DFT results

Within DFT (r2SCAN), YCo2P2 [#129] (remark: metallic, and in good metals electrons carry most of the heat) is found to have a B/G ratio of 1.84, a longitudinal speed of sound of 6.64 km s⁻¹, a transverse speed of sound of 3.73 km s⁻¹, an average sound speed v_avg of 4.15 km s⁻¹, a Debye temperature (ΘD) of 515 K and a lower limit of lattice thermal conductivity of 1.4 W/(m·K). Within DFT (r2SCAN), Sc5RuPt4 [#123] (remark: metallic, and in good metals electrons carry most of the heat) is found to have a B/G ratio of 3.01, a longitudinal speed of sound of 4.56 km s⁻¹, a transverse speed of sound of 2.19 km s⁻¹, an average sound speed v_avg of 2.46 km s⁻¹, a Debye temperature (ΘD) of 283 K and a lower limit of lattice thermal conductivity of 0.74 W/(m·K). Hf3O3N2 [#63] was studied in DFT (r2SCAN), where its B/G ratio equals 2.34, its longitudinal speed of sound equals 5.79 km s⁻¹, its transverse speed of sound equals 3.02 km s⁻¹, its average sound speed v_avg equals 3.38 km s⁻¹, its Debye temperature (ΘD) equals 418 K and its lower limit of lattice thermal conductivity equals 1.1 W/(m·K). MnGe2O6 [#136] was studied in r2SCAN+U, where its B/G ratio equals 1.74, its longitudinal speed of sound equals 8.69 km s⁻¹, its transverse speed of sound equals 4.96 km s⁻¹, its average sound speed v_avg equals 5.51 km s⁻¹, its Debye temperature (ΘD) equals 780 K and its lower limit of lattice thermal conductivity equals 2.3 W/(m·K).